Relaxed structures from a DFT study of NH2 adsorbed on bare Re(0001)

They can include metastable forms and reference structures, such as a clean host or a free molecule. Learned potentials proposed many of the starting structures, and made any amorphous part.

A slab (H2NRe64), relaxed in r2SCAN+rVV10 with the first 32 atoms held:
67
Lattice="11.0061 0 0 -5.503 9.5315 0 0 0 24" pbc="T T F"
Re 0 1.589 5
Re 2.752 1.589 5
Re 5.503 1.589 5
Re 8.255 1.589 5
Re -1.376 3.971 5
Re 1.376 3.971 5
Re 4.127 3.971 5
Re 6.879 3.971 5
Re -2.752 6.354 5
Re 0 6.354 5
Re 2.752 6.354 5
Re 5.503 6.354 5
Re -4.127 8.737 5
Re -1.376 8.737 5
Re 1.376 8.737 5
Re 4.127 8.737 5
Re 1.376 0.794 7.226
Re 4.127 0.794 7.226
Re 6.879 0.794 7.226
Re 9.63 0.794 7.226
Re 0 3.177 7.226
Re 2.752 3.177 7.226
Re 5.503 3.177 7.226
Re 8.255 3.177 7.226
Re -1.376 5.56 7.226
Re 1.376 5.56 7.226
Re 4.127 5.56 7.226
Re 6.879 5.56 7.226
Re -2.752 7.943 7.226
Re 0 7.943 7.226
Re 2.752 7.943 7.226
Re 5.503 7.943 7.226
Re 0.008 1.585 9.524
Re 5.511 1.585 9.502
Re 8.258 1.588 9.51
Re -1.378 3.972 9.511
Re 1.383 3.966 9.524
Re 4.129 3.965 9.516
Re 6.878 3.972 9.519
Re -2.752 6.354 9.519
Re 0.002 6.352 9.51
Re 2.755 6.354 9.514
Re 5.506 6.352 9.507
Re -4.121 8.739 9.516
Re -1.369 8.732 9.502
Re 1.383 8.733 9.519
Re 4.13 8.734 9.514
Re 2.741 1.595 9.571
Re 4.18 0.763 11.564
Re 6.893 0.787 11.596
Re 9.64 0.79 11.596
Re -0.049 3.205 11.577
Re 5.506 3.168 11.609
Re 8.247 3.167 11.606
Re 4.132 5.535 11.594
Re -1.371 5.571 11.606
Re 1.384 5.553 11.596
Re 6.869 5.565 11.609
Re -2.742 7.944 11.61
Re 0.014 7.934 11.596
Re 2.772 7.931 11.611
Re 5.527 7.951 11.594
Re 1.344 0.803 11.726
Re 2.727 3.199 11.726
N 2.136 1.943 13.357
H 2.853 1.53 13.945
H 1.437 2.346 13.973

A slab (H2NRe64), relaxed in r2SCAN+rVV10 with the first 32 atoms held:
67
Lattice="11.0061 0 0 -5.503 9.5315 0 0 0 24" pbc="T T F"
Re 0 1.589 5
Re 2.752 1.589 5
Re 5.503 1.589 5
Re 8.255 1.589 5
Re -1.376 3.971 5
Re 1.376 3.971 5
Re 4.127 3.971 5
Re 6.879 3.971 5
Re -2.752 6.354 5
Re 0 6.354 5
Re 2.752 6.354 5
Re 5.503 6.354 5
Re -4.127 8.737 5
Re -1.376 8.737 5
Re 1.376 8.737 5
Re 4.127 8.737 5
Re 1.376 0.794 7.226
Re 4.127 0.794 7.226
Re 6.879 0.794 7.226
Re 9.63 0.794 7.226
Re 0 3.177 7.226
Re 2.752 3.177 7.226
Re 5.503 3.177 7.226
Re 8.255 3.177 7.226
Re -1.376 5.56 7.226
Re 1.376 5.56 7.226
Re 4.127 5.56 7.226
Re 6.879 5.56 7.226
Re -2.752 7.943 7.226
Re 0 7.943 7.226
Re 2.752 7.943 7.226
Re 5.503 7.943 7.226
Re 2.737 1.585 9.525
Re 5.497 1.59 9.511
Re 8.243 1.587 9.5
Re -1.38 3.967 9.518
Re 1.364 3.967 9.519
Re 4.125 3.974 9.511
Re 6.875 3.972 9.52
Re -2.757 6.355 9.506
Re -0.006 6.355 9.512
Re 2.748 6.354 9.515
Re 5.499 6.355 9.521
Re -4.137 8.741 9.518
Re -1.383 8.738 9.514
Re 1.365 8.735 9.52
Re 4.116 8.732 9.501
Re 0.007 1.597 9.572
Re 4.12 0.791 11.598
Re 6.868 0.787 11.599
Re 9.587 0.764 11.561
Re 2.801 3.205 11.573
Re 5.512 3.17 11.609
Re 8.25 3.169 11.609
Re -1.378 5.536 11.594
Re 1.372 5.554 11.593
Re 4.123 5.571 11.617
Re 6.891 5.568 11.607
Re -0.018 7.929 11.609
Re 2.741 7.935 11.605
Re 5.496 7.941 11.605
Re -2.773 7.958 11.596
Re 1.411 0.802 11.731
Re 0.026 3.207 11.726
N 0.591 1.937 13.357
H -0.129 1.518 13.938
H 1.283 2.34 13.981

A slab (H2NRe64), relaxed in r2SCAN+rVV10 with the first 32 atoms held:
67
Lattice="11.0061 0 0 -5.503 9.5315 0 0 0 24" pbc="T T F"
Re 0 1.589 5
Re 2.752 1.589 5
Re 5.503 1.589 5
Re 8.255 1.589 5
Re -1.376 3.971 5
Re 1.376 3.971 5
Re 4.127 3.971 5
Re 6.879 3.971 5
Re -2.752 6.354 5
Re 0 6.354 5
Re 2.752 6.354 5
Re 5.503 6.354 5
Re -4.127 8.737 5
Re -1.376 8.737 5
Re 1.376 8.737 5
Re 4.127 8.737 5
Re 1.376 0.794 7.226
Re 4.127 0.794 7.226
Re 6.879 0.794 7.226
Re 9.63 0.794 7.226
Re 0 3.177 7.226
Re 2.752 3.177 7.226
Re 5.503 3.177 7.226
Re 8.255 3.177 7.226
Re -1.376 5.56 7.226
Re 1.376 5.56 7.226
Re 4.127 5.56 7.226
Re 6.879 5.56 7.226
Re -2.752 7.943 7.226
Re 0 7.943 7.226
Re 2.752 7.943 7.226
Re 5.503 7.943 7.226
Re -0.004 1.585 9.518
Re 2.74 1.583 9.52
Re 5.501 1.591 9.511
Re 8.251 1.59 9.52
Re -1.382 3.972 9.506
Re 1.37 3.972 9.511
Re 4.124 3.971 9.515
Re 6.875 3.972 9.521
Re 5.492 6.349 9.5
Re -2.762 6.358 9.517
Re -0.007 6.355 9.514
Re 2.741 6.353 9.52
Re -1.39 8.734 9.525
Re 1.369 8.739 9.511
Re 4.115 8.736 9.5
Re -4.12 8.745 9.572
Re 4.177 0.822 11.573
Re 6.888 0.787 11.609
Re 9.626 0.785 11.609
Re -0.002 3.153 11.593
Re 2.748 3.171 11.593
Re 5.499 3.188 11.617
Re 8.267 3.185 11.607
Re 1.358 5.546 11.609
Re -1.397 5.575 11.596
Re 4.117 5.552 11.605
Re 6.872 5.559 11.605
Re -0.007 7.939 11.598
Re 2.741 7.936 11.599
Re 5.46 7.912 11.561
Re 1.402 0.824 11.726
Re -2.716 7.951 11.732
N -3.537 9.086 13.357
H -4.259 8.666 13.935
H -2.847 9.489 13.984

A slab (H2NRe64), relaxed in r2SCAN+rVV10 with the first 32 atoms held:
67
Lattice="11.0061 0 0 -5.503 9.5315 0 0 0 24" pbc="T T F"
Re 0 1.589 5
Re 2.752 1.589 5
Re 5.503 1.589 5
Re 8.255 1.589 5
Re -1.376 3.971 5
Re 1.376 3.971 5
Re 4.127 3.971 5
Re 6.879 3.971 5
Re -2.752 6.354 5
Re 0 6.354 5
Re 2.752 6.354 5
Re 5.503 6.354 5
Re -4.127 8.737 5
Re -1.376 8.737 5
Re 1.376 8.737 5
Re 4.127 8.737 5
Re 1.376 0.794 7.226
Re 4.127 0.794 7.226
Re 6.879 0.794 7.226
Re 9.63 0.794 7.226
Re 0 3.177 7.226
Re 2.752 3.177 7.226
Re 5.503 3.177 7.226
Re 8.255 3.177 7.226
Re -1.376 5.56 7.226
Re 1.376 5.56 7.226
Re 4.127 5.56 7.226
Re 6.879 5.56 7.226
Re -2.752 7.943 7.226
Re 0 7.943 7.226
Re 2.752 7.943 7.226
Re 5.503 7.943 7.226
Re 2.739 1.576 9.528
Re 5.506 1.587 9.507
Re 8.254 1.586 9.507
Re -1.373 3.974 9.507
Re 1.373 3.98 9.502
Re 4.125 3.974 9.508
Re 6.877 3.972 9.527
Re -2.749 6.352 9.507
Re -0.001 6.354 9.522
Re 2.752 6.354 9.519
Re 5.5 6.356 9.507
Re -1.368 8.732 9.506
Re 1.376 8.739 9.521
Re 4.119 8.736 9.503
Re -4.123 8.756 9.53
Re 0.025 1.574 9.554
Re 4.127 0.783 11.594
Re 6.874 0.792 11.605
Re 9.608 0.804 11.589
Re -0.018 3.192 11.59
Re 2.758 3.165 11.574
Re 5.496 3.166 11.607
Re 8.257 3.177 11.606
Re 1.383 5.548 11.603
Re -1.376 5.565 11.606
Re 4.13 5.558 11.607
Re 6.885 5.571 11.607
Re -2.74 7.947 11.594
Re -0.001 7.944 11.599
Re 2.766 7.943 11.603
Re 5.517 7.941 11.574
Re 1.353 0.805 11.944
N 1.268 0.832 13.878
H 0.544 1.269 14.434
H 1.96 0.391 14.473

A slab (H2NRe64), relaxed in rev-vdW-DF2 with the first 32 atoms held:
67
Lattice="11.06 0 0 -5.53 9.5782 0 0 0 24.1176" pbc="T T F"
Re 0 1.597 5.024
Re 2.765 1.597 5.024
Re 5.53 1.597 5.024
Re 8.295 1.597 5.024
Re -1.383 3.99 5.024
Re 1.383 3.99 5.024
Re 4.147 3.99 5.024
Re 6.913 3.99 5.024
Re -2.766 6.385 5.024
Re 0 6.385 5.024
Re 2.766 6.385 5.024
Re 5.53 6.385 5.024
Re -4.147 8.78 5.024
Re -1.383 8.78 5.024
Re 1.383 8.78 5.024
Re 4.147 8.78 5.024
Re 1.383 0.798 7.261
Re 4.147 0.798 7.261
Re 6.913 0.798 7.261
Re 9.677 0.798 7.261
Re 0 3.193 7.261
Re 2.765 3.193 7.261
Re 5.53 3.193 7.261
Re 8.295 3.193 7.261
Re -1.383 5.587 7.261
Re 1.383 5.587 7.261
Re 4.147 5.587 7.261
Re 6.913 5.587 7.261
Re -2.766 7.982 7.261
Re 0 7.982 7.261
Re 2.765 7.982 7.261
Re 5.53 7.982 7.261
Re 5.539 1.594 9.546
Re -1.376 8.773 9.547
Re 0.01 1.591 9.568
Re 2.755 1.602 9.614
Re 8.299 1.595 9.553
Re -1.385 3.992 9.554
Re 1.392 3.984 9.568
Re 4.149 3.985 9.556
Re 6.913 3.991 9.562
Re -2.765 6.385 9.562
Re 0.003 6.383 9.553
Re 2.769 6.385 9.558
Re 5.534 6.383 9.551
Re -4.142 8.781 9.557
Re 1.391 8.775 9.562
Re 4.15 8.776 9.558
Re 4.203 0.766 11.624
Re -0.05 3.221 11.631
Re 4.152 5.56 11.649
Re 5.555 7.991 11.649
Re 6.928 0.79 11.653
Re 9.685 0.794 11.652
Re 5.533 3.181 11.663
Re 8.288 3.183 11.661
Re -1.378 5.598 11.661
Re 1.39 5.582 11.652
Re 6.904 5.592 11.664
Re -2.754 7.984 11.664
Re 0.015 7.972 11.653
Re 2.786 7.969 11.666
Re 1.357 0.808 11.779
Re 2.743 3.209 11.778
N 2.105 1.977 13.422
H 2.827 1.56 14.018
H 1.394 2.387 14.034

A slab (H2NRe64), relaxed in vdW-DF2 with the first 32 atoms held:
67
Lattice="11.3362 0 0 -5.6681 9.8175 0 0 0 24.72" pbc="T T F"
Re 0 1.637 5.15
Re 2.835 1.637 5.15
Re 5.668 1.637 5.15
Re 8.503 1.637 5.15
Re -1.417 4.09 5.15
Re 1.417 4.09 5.15
Re 4.251 4.09 5.15
Re 7.085 4.09 5.15
Re -2.835 6.545 5.15
Re 0 6.545 5.15
Re 2.835 6.545 5.15
Re 5.668 6.545 5.15
Re -4.251 8.999 5.15
Re -1.417 8.999 5.15
Re 1.417 8.999 5.15
Re 4.251 8.999 5.15
Re 1.417 0.818 7.443
Re 4.251 0.818 7.443
Re 7.085 0.818 7.443
Re 9.919 0.818 7.443
Re 0 3.272 7.443
Re 2.835 3.272 7.443
Re 5.668 3.272 7.443
Re 8.503 3.272 7.443
Re -1.417 5.727 7.443
Re 1.417 5.727 7.443
Re 4.251 5.727 7.443
Re 7.085 5.727 7.443
Re -2.835 8.181 7.443
Re 0 8.181 7.443
Re 2.835 8.181 7.443
Re 5.668 8.181 7.443
Re 0.013 1.629 9.815
Re 5.677 1.635 9.787
Re 8.506 1.635 9.795
Re -1.42 4.092 9.795
Re 1.43 4.082 9.815
Re 4.251 4.084 9.802
Re 7.085 4.091 9.806
Re -2.835 6.544 9.806
Re 0.003 6.542 9.795
Re 2.838 6.545 9.801
Re 5.672 6.543 9.794
Re -4.246 9.003 9.803
Re -1.412 8.992 9.787
Re 1.425 8.994 9.806
Re 4.253 8.996 9.801
Re 2.822 1.643 9.869
Re 4.321 0.778 11.911
Re 7.105 0.809 11.944
Re 9.93 0.815 11.943
Re -0.064 3.309 11.918
Re 1.425 5.719 11.943
Re 4.255 5.695 11.939
Re 0.018 8.168 11.944
Re 5.697 8.194 11.939
Re 5.672 3.259 11.955
Re 8.492 3.261 11.951
Re -1.412 5.741 11.951
Re 7.073 5.733 11.956
Re -2.821 8.183 11.956
Re 2.859 8.167 11.958
Re 1.389 0.828 12.088
Re 2.81 3.291 12.088
N 2.149 2.031 13.778
H 2.862 1.62 14.375
H 1.443 2.438 14.388

A slab (H2NRe64), relaxed in RPBE with the first 32 atoms held:
67
Lattice="11.1348 0 0 -5.5674 9.643 0 0 0 24.2808" pbc="T T F"
Re 0 1.608 5.059
Re 2.784 1.608 5.059
Re 5.567 1.608 5.059
Re 8.352 1.608 5.059
Re -1.392 4.018 5.059
Re 1.392 4.018 5.059
Re 4.175 4.018 5.059
Re 6.96 4.018 5.059
Re -2.784 6.428 5.059
Re 0 6.428 5.059
Re 2.784 6.428 5.059
Re 5.567 6.428 5.059
Re -4.175 8.839 5.059
Re -1.392 8.839 5.059
Re 1.392 8.839 5.059
Re 4.175 8.839 5.059
Re 1.392 0.803 7.311
Re 4.175 0.803 7.311
Re 6.96 0.803 7.311
Re 9.743 0.803 7.311
Re 0 3.214 7.311
Re 2.784 3.214 7.311
Re 5.567 3.214 7.311
Re 8.352 3.214 7.311
Re -1.392 5.625 7.311
Re 1.392 5.625 7.311
Re 4.175 5.625 7.311
Re 6.96 5.625 7.311
Re -2.784 8.036 7.311
Re 0 8.036 7.311
Re 2.784 8.036 7.311
Re 5.567 8.036 7.311
Re 0.012 1.601 9.637
Re 5.576 1.605 9.611
Re 8.354 1.606 9.618
Re -1.393 4.019 9.618
Re 1.403 4.011 9.637
Re 4.177 4.012 9.623
Re 6.96 4.018 9.627
Re -2.784 6.428 9.627
Re 0.003 6.426 9.618
Re 2.788 6.428 9.624
Re 5.571 6.426 9.616
Re -4.17 8.841 9.624
Re -1.386 8.833 9.611
Re 1.399 8.835 9.628
Re 4.178 8.836 9.624
Re 2.773 1.613 9.683
Re 4.234 0.769 11.699
Re 6.975 0.796 11.728
Re 9.751 0.8 11.728
Re -0.055 3.246 11.704
Re 5.567 3.203 11.739
Re 8.341 3.206 11.736
Re -1.389 5.638 11.736
Re 1.398 5.619 11.728
Re 4.178 5.597 11.725
Re 6.948 5.631 11.739
Re -2.774 8.041 11.739
Re 0.014 8.025 11.728
Re 2.805 8.023 11.741
Re 5.593 8.047 11.725
Re 1.372 0.82 11.866
Re 2.759 3.222 11.866
N 2.093 2.005 13.537
H 2.805 1.595 14.142
H 1.38 2.417 14.142
